We ran DFT-PBEsol on SnW3O8 (Immm) and found that its electronic density of states near the Fermi level (within about 0.4 eV) is 0.427 states/eV per atom, its VRH shear modulus G is 92.45 GPa, its Young's modulus (Voigt–Reuss–Hill average) is 245.4 GPa, its maximum zone-centre phonon frequency ω_max of the modelled cell is 811.2 cm⁻¹, its VRH Poisson's ratio is 0.327 and its isotropic aggregate VP is 6.112 km s⁻¹.

When an arsenopyrite FeAsS(010) slab (14.0 Å thick film) is calculated with DFT-r2SCAN (remark: doubtful), the ionisation energy is 4.83 eV.

In the lab, bulk RbCl (NaCl type, Fm-3m) shows a band gap of 8.2 eV. We ran DFT-PBEsol on a B2 RbCl(110) slab (11.0 Å thick film) and found that its calculated electronic band gap is 4.32 eV.

When the (100) surface of InGaAl2N4 (I-4) (4.6 Å film) is calculated with PET-OMat-S (machine-learned potential), the surface energy per unit area is 2.04 J m⁻².

When Ti_Zr in Hf2ZrCN2 (No. 139) (substitution level 1/5) is calculated with DFT-PBEsol, the substitutional energy is 0.12 eV.

Measurements on bulk InN (P63mc) find a band gap of 0.7 eV (300 K, direct). When a hexagonal InN(10-10) slab (9.3 Å thick film) is calculated with HSEsol, the calculated lowest direct bandgap is 0.982 eV.

When a TeSe(110) slab (No. 123) (11.5 Å thick film) is calculated with PW91, the work function is 4.88 eV.

When In3GaS4 (No. 8) is calculated with PBE+D3(BJ), the mean interlayer spacing ⟨d⟩ is 7.969 Å.